{"formula": "Ni3Au2Zn3", "sg": "P-4m2", "case": "Li atom occupying an Au lattice site (Li(Au)) (next to 4 Ni and 8 Zn), dopant: Li, 25%", "xc": "SCAN", "remark": "doubtful: the k-mesh, or the interpolation on it, may be too coarse", "DOS near EF (about ±0.4 eV) [states/eV per atom]": 0.497}